Computed values

crystal	space group	system	method	result
SrMoNiP2	I-4m2	-	PBEsol+DMFT	largest paramagnetic-state d-shell local moment at long times 0.164 Bohr magnetons; largest instantaneous d-shell magnetic moment 1.744 Bohr magnetons
Pt2Ti2S5O3	Cm	-	PBEsol+DMFT	largest paramagnetic-state d-shell local moment at long times 0.047 Bohr magnetons; largest instantaneous d-shell magnetic moment 1.412 Bohr magnetons; quasiparticle mass enhancement 1.032
Co5Fe	P-3m1	-	PBEsol+DMFT	largest paramagnetic-state d-shell local moment at long times 2.289 Bohr magnetons; largest instantaneous d-shell magnetic moment 2.612 Bohr magnetons
chalcopyrite CdGeAs2	-	Cd-site Nb, sublattice concentration 1/10	PBEsol+DMFT	largest paramagnetic-state d-shell local moment at long times 1.206 Bohr magnetons; largest instantaneous d-shell magnetic moment 1.973 Bohr magnetons
Pt7Mn	I4/mmm	-	PBEsol+DMFT	largest paramagnetic-state d-shell local moment at long times 4.192 Bohr magnetons; largest instantaneous d-shell magnetic moment 4.269 Bohr magnetons
Zn6Ru	Fm-3m	-	PBEsol+DMFT	largest paramagnetic-state d-shell local moment at long times 0.077 Bohr magnetons; largest instantaneous d-shell magnetic moment 1.305 Bohr magnetons; quasiparticle mass enhancement 1.060
Ru5Co7	P3m1	Mn substituting for Co (site 1 of 7), 4.76% Mn	PBEsol+DMFT	largest paramagnetic-state d-shell local moment at long times 2.670 Bohr magnetons; largest instantaneous d-shell magnetic moment 3.184 Bohr magnetons
Al10Mn3	P6_3/mmc	Al-site Co (12-fold site), sublattice concentration 1/20	PBEsol+DMFT	largest paramagnetic-state d-shell local moment at long times 0.697 Bohr magnetons; largest instantaneous d-shell magnetic moment 2.052 Bohr magnetons